Calculated properties

Task: estimate the r²SCAN-D4//ωB97X-D3(BJ) result for the splitting of a free GeH₂Br₂ molecule into neutral GeH₂Br and Br fragments (remark: not checked against measurements).
Answer: bond strength (BDE, 0 K) 3.41 eV

Q: What does r²SCAN-D4//ωB97X-D3(BJ) give for the gas-phase dissociation PMe2(NEt2) → PMe(NEt2) + CH3 (remark: not checked against measurements)?
A: The bond strength (BDE, 0 K) is 2.63 eV.

Task: estimate the B2GP-PLYP-D3(BJ)//ωB97X-D3(BJ) result for the splitting of a free ClOF molecule into neutral ClO and F fragments (remark: not checked against measurements).
Answer: bond strength (BDE, 0 K) 1.52 eV

Task: estimate the PBE0-D3(BJ)//ωB97X-D3(BJ) result for the splitting of a free IrH₂F₂ molecule into neutral IrHF₂ and H fragments (remark: not checked against measurements).
Answer: bond strength (BDE, 0 K) 2.49 eV